NbSn2 (I4/mmm, tetragonal) by PET-MAD-S 1.6 (machine-learned potential) -> energy of formation 0.0 eV per atom
NaLa2O3H (Immm, orthorhombic) by GGA-PBEsol -> energy of formation -2.3 eV per atom
Ta3SnO8 (P2, monoclinic) by GGA-PBEsol -> energy of formation -2.5 eV per atom
ScNb4 (C2/m) by MACE-MPA-0 (machine-learned potential) -> energy of formation 0.1 eV per atom